{"compound": "orthorhombic Ba₂SiO₄", "space_group": "Pnma", "method": "r2SCAN meta-GGA", "r2SCAN-calculated ε_inf": 3.35}
{"compound": "MoZn₃N₄", "space_group": "Pmn2₁", "method": "GW (G0W0@r2SCAN)", "calculated energy gap [eV]": 3.34}
{"compound": "SnBiBaTlTe₅", "space_group": "Cmc2₁", "system": "temperature: 300", "method": "PET-MAD, anharmonic (SCPH), static frequency at 300 K, on a structure that the potential relaxed and DFT didn't", "lowest static optical phonon frequency at Γ (SCPH, ML potential, 300 K) [cm-1]": 14}
{"compound": "Zn₂Mn₂CsSb₃", "space_group": "P6₃/mmc", "method": "r2SCAN+rVV10", "ΔE vs. competing phases [meV atom⁻¹]": 50}